Computed values

With ωB97M-V//r2SCAN+rVV10, we obtain for the reaction O-H* + MoO2Br2 → O-MoO2Br* + HBr at a full inhibitor layer of acetic acid (bound by AcOH + OH* → C2H3O2* + H2O; 3.4 per nm²) on amorphous SiO2 surface with an OH density of 4.1 nm⁻² (supercell area of 1.45 nm²) (remark: not checked against measurements; one patch of a glass that a learned potential made; the slab has a lower form) a transition-state energy (relative to the separated reactants) of 0.64 eV, an activation barrier (from the adsorbed state) of 1.60 eV, a shift of the transition-state energy by the inhibitor (inhibited less uninhibited surface, each at its best site) of 0.63 eV, a reaction energy (from the separated reactants to the adsorbed products) of -0.35 eV and a reaction energy (from the separated reactants to the separated products) of -0.06 eV.